DFT results

NiAl (nickel monoaluminide) (Pm$\bar{3}$m) (in uniaxial strain normal to (100), lateral lattice held) was studied in DFT-r2SCAN (remark: run without spin, though a magnetic state lies lower at the highest stress), where its separation of the neighboring nickel atoms pulled apart most under tensile loading to 0% strain equals 2.860 Å, its separation of the neighboring nickel atoms pulled apart most under tensile loading to 1.2% strain equals 2.895 Å, its separation of the neighboring nickel atoms pulled apart most under tensile loading to 3% strain equals 2.946 Å, its separation of the neighboring nickel atoms pulled apart most under tensile loading to 6% strain equals 3.032 Å, its separation of the neighboring nickel atoms pulled apart most under tensile loading to 9% strain equals 3.118 Å and its separation of the neighboring nickel atoms pulled apart most under tensile loading to 12% strain equals 3.204 Å.